Simulation summary

| formula | system | theory | remark | electron barrier (interface that the polarization points away from) [eV] | electron barrier (interface that the polarization points toward) [eV] | hole barrier (interface that the polarization points away from) [eV] | hole barrier (interface that the polarization points toward) [eV] |
|---|---|---|---|---|---|---|---|
| (0001)-oriented wurtzite AlN between shorted (111)-oriented platinum electrodes | 8 cation planes thick, fcc Pt strained to fit the film, abrupt single-domain model, with 1/3 H added for each outermost cation at its top interface, polarized toward the top interface | RPBE on r2SCAN+rVV10 geometries | the same calculation in HSE06 missed its lab check; an electrode reconstructed | 3.05 | 2.93 | 1.28 | 1.39 |
| (0001)-oriented wurtzite Ga₀.₆₇Sc₀.₃₃N between shorted (110)-oriented tungsten electrodes | 8 cation planes, ordered alloy with the minority cation along zigzag chains, strained bcc W electrodes (film lattice), single ferroelectric domain | HSE06 band edges on the r2SCAN+rVV10 line-up | this method missed its lab check; an interface reacted | 1.45 | 2.13 | 2.86 | 2.18 |